DFT results

With PBEsol, we obtain for the band of the symmetric N-H stretch of weakly hydrogen-bonded NH2 bonded to Si (9 modes per cell) on β-Si3N4(0001) covered with NH2 (6.0 nm⁻²) and NH (6.0 nm⁻²) (1.5 nm² surface cell) (remark: such values missed their lab check in r2SCAN+rVV10) a harmonic band position averaged over modes with intensities as weights of 3368 cm^-1.
With r2SCAN+rVV10, we obtain for the etch step (*O)3HfF + H2O(g) → (*O)2HfF(OH)···*OH (H2O adding across the Hf-O back bond; Hf in place of the reacting Si atom) on hydroxylated α-cristobalite SiO2(101) (4.9 OH/nm², single silanols) (cell area 1.63 nm²) a length of the newly formed Hf–O bond in the product of 2.01 Å and a length of the newly formed O–H bond in the product of 0.99 Å.
With r2SCAN with semicore states, we obtain for an O atom (bonded to 4 In at 2.11 to 2.29 Å) in amorphous In-Ga-Zn oxide (In:Ga:Zn = 4:2:3) (defect-free, quenched sample 5) (remark: such values missed their lab check; a learned potential made the glass) a C_Q(¹⁷O) of -2.16 MHz.
Calculations on wurtzite ZnO with 25% Cd on the cation sublattice (σ = 0, Zn36Cd12O48 SQS (one configuration), lowest path found for P reversal of 48 f.u., no constraint on the path) with r2SCAN (remark: not checked against measurements) yield an energy barrier to polarisation reversal, ΔE_b of 53.8 meV per formula unit.
With r2SCAN, we obtain for polar orthorhombic (Pca21) HfO2 with Gd on 6.25% of the cation sites and compensating vacancies on 1.56% of the O sites ((001) film at -1% biaxial strain, one quasi-random Hf30Gd2O63 cell, single domain, axis 1 the long one and 3 along the polarization as counted from fluorite) (remark: not checked against measurements) a clamped-film piezoelectric coefficient d33,f along the film normal of -2.51 pm/V.
With one-shot HSE06 on r2SCAN+rVV10 orbitals and geometries, we obtain for a free-standing brookite TiO2(001) slab with 6 cation layers (indexed with a = 9.2 Å, b = 5.4 Å, c = 5.1 Å, coverage of 5 H2O per 50 Å² on each surface) (remark: not checked against measurements; some molecules are loosely bound and turn easily; sensitive to the arrangement of H) an ionization energy shift with respect to the bare film (referenced to the bulk band edge, average of both faces) of -1.12 eV.
Calculations on the isolated neutral Cd–Lu diatomic system (lowest state found, E(AB) − E(A) − E(B)) with scalar-relativistic LDA (remark: not checked against measurements) yield a pair potential V(r) at r = 2.6 Å of -0.356 eV and a pair potential V(r) at r = 2.8 Å of -0.613 eV.
With r2SCAN ΔSCF on r2SCAN+rVV10 geometries, we obtain for a surface Ru atom (bonded to 6 Al and 4 Ru, and to O and Si of the adsorbate; 0.2 Å above the adsorbate-free surface's top heavy atom) beside reacted Si(OEt)4 (split into C6H15O3Si (on Al and Ru) and C2H5O (on Al and Ru)) on bare (110) face of RuAl (surface coverage 1.00 nm⁻²) (remark: its lab check passed, but had no case like this; its calibration, in a metal, may not carry over; other products may be lower) a Ru 3d5/2 core-level binding energy relative to E_F (calibrated against one experimental peak) of 279.01 eV.
With HSE06 on r2SCAN geometries, we obtain for an O atom (bonded to 3 In at 2.03 to 2.11 Å) in glassy In2O3 (defect-free, melt-quenched sample 2) (remark: such values missed their lab check; a learned potential made the glass) a C_Q(¹⁷O) of 3.88 MHz.
Calculations on the etch step (*Si)2(*SiF)Si• + Cl2(g) → (*Si)2(*SiF)SiCl + Cl(g) (the dangling bond taking Cl from Cl2) on Si(100)-(2×1):F with one F on each dimer atom (1.18 nm² supercell) with RPBE//r2SCAN+rVV10 (remark: not checked against measurements; other bonds change too; without the halogen atom's spin-orbit coupling) yield an energy of reaction between the separated reactants and the separated products of -1.23 eV.
With ωB97M-V//r2SCAN+rVV10, we obtain for Cl2/InP(110), clean surface (molecular adsorption, coverage 0.68 nm⁻²) (remark: the same calculation in r2SCAN+rVV10 missed its lab check; at best metastable, as a reacted form is lower in r2SCAN+rVV10) a binding energy to the surface (negative if bound) of -0.07 eV.
With HSE06 + Boltzmann transport with a constant mean free path, we obtain for intermetallic KAu5 (P6/mmm) (r2SCAN-relaxed structure) (remark: the same calculation in r2SCAN missed its lab check) an ordinary R_H at 295 K (H ∥ a, low-field limit, negative if electron-like) of -2.17 ×10⁻¹⁰ m³/C, an ordinary weak-field Hall coefficient at 295 K with the field along the c axis (negative for electron-like carriers) of -4.59 ×10⁻¹⁰ m³/C and a direction-averaged ordinary low-field Hall coefficient R_H at 295 K (negative for electrons) of -2.98 ×10⁻¹⁰ m³/C.
Calculations on face-centred cubic copper (111) with a thin melt-quenched Si3N4 cap layer (47×10¹⁴ atoms/cm² in the layer, 2-sample average, 89 Å² lateral cell) with PBEsol + Boltzmann transport (remark: the same calculation in r2SCAN missed its lab check; a learned potential made the layer) yield a diffuse scattering fraction 1 - p (0 for specular scattering) of 0.926 and a thickness-normalised excess resistivity Δρ·d for one surface of a thick film of 10.70 μΩ cm nm.
Calculations on N on O's site in amorphous InGaZnO4 of low density (5.24 g/cm³) (at an O site originally bonded to Ga at 1.86 Å, Ga at 1.90 Å, Zn at 2.03 Å, Zn at 2.27 Å) with HSE06 (remark: a learned potential made the glass; not checked against measurements, and a related check on crystals missed; one site in one model) yield an energy of the oxygen vacancy filling reaction with half a molecule of N2 (defect charge 0 unfilled and -1 filled, Fermi level at the conduction band minimum, negative if favoured) of -0.80 eV and an energy of the oxygen vacancy filling reaction with half a molecule of N2 (defect charge +2 unfilled and -1 filled, Fermi level at the conduction band minimum, negative if favoured) of -0.40 eV.
With ωB97X-D3(BJ), we obtain for gaseous SeCl(OMe) (name: chloro(methoxo)selenium) a zero-point energy E_ZP of 1.191 eV, a minimum harmonic frequency ω_min of 104 cm^-1 and a highest normal-mode frequency (harmonic) of 3160 cm^-1.
With r2SCAN-D4//ωB97X-D3(BJ), we obtain for the gas-phase DEA reaction SbF2 + e⁻ → SbF + F⁻ (remark: not checked against measurements) a thermodynamic threshold energy at 0 K of 1.25 eV.
With PBEsol + transition-state theory with r2SCAN vibrations, we obtain for Si on Mo's site paired with one Mo vacancy in Mo5Si3 (I4/mcm) (remark: the same calculation in r2SCAN missed its lab check on diffusion in compounds) a log10 D_d ∥ c (defect diffusivity in cm²/s, T = 300 °C) of -22.6.
Calculations on the reaction CoF(CO)2⁺(g) → Co(CO)2⁺(g) + F(g) with ωB97M-V//ωB97X-D3(BJ) (remark: not checked against measurements) yield a 0 K dissociation energy of 3.06 eV.
With PBEsol (partly with r2SCAN force constants) + T-matrix and Boltzmann transport, we obtain for substitutional Cl in diamond (carbon) (q = +2, S = 1/2, no scattering by free electrons or holes) (remark: the same calculation in r2SCAN missed its lab check on dopants that give free carriers; leaves out scattering by the defect's spin or reorientation; from a small supercell, whose images affect the defect strongly; the force constants are rough) a threshold defect concentration (10% decrease in lattice thermal conductivity κ_lat, 300 K) of 1e+18 cm^-3 and a threshold defect concentration (50% decrease in lattice thermal conductivity κ_lat, 300 K) of 1.4e+19 cm^-3.
With rev-vdW-DF2, we obtain for TaCp adsorbed on Al-terminated Al3Ta(110) a q_Bader(ads) of -0.42 e, a work-function difference between the surface with and without the adsorbate, one adsorbate per 1.4 nm² of -0.14 eV and a largest harmonic frequency of the adsorbed species of 3158 cm^-1.
Calculations on gaseous ZrCl(NH2)2 (name: diamidochlorozirconium) with ωB97M-V without VV10//ωB97X-D3(BJ) yield a magnitude of the dipole moment of 3.14 D.
With r2SCAN, we obtain for Si on C's site near the interface of SiO2 on the polar faces of 4H-SiC (0.4 Å into the 4H-SiC from interface 2, the C face, (000-1), of 4H-SiC against SiO2, at a site bonded to 4 Si) (remark: one site in one model; shallow levels aren't counted) a stable charge state at the VBM of 4H-SiC of 1 e and a stable charge q for a Fermi energy at the 4H-SiC conduction-band edge of 0.00 e.
Calculations on a freestanding Hf0.5Zr0.5O2 membrane with (-111) faces and 5 cation layers, derived from the monoclinic P21/c polymorph (interleaved Hf and Zr planes, each face modified by 4 replacement(s) of one O with 2 F per 44 Å² cell) with r2SCAN+rVV10 (remark: not checked against measurements; the k-mesh can miss a band edge) yield an E_vac − E_CBM(bulk) at the surface with the higher vacuum level of 5.65 eV and a bulk-based EA of the surface with the lower E_vac of 5.60 eV.
Calculations on Ge2H6 adsorbed on a-Si2N2O with mixed termination (1.7 NH2 + 3.4 OH + 3.4 NH per nm²) (surface cell area 1.18 nm²) with rev-vdW-DF2//r2SCAN+rVV10 (remark: not checked against measurements; one patch of a glass that a learned potential made; the slab has a lower form) yield a molecular ΔE_ads (negative for binding) of -0.41 eV.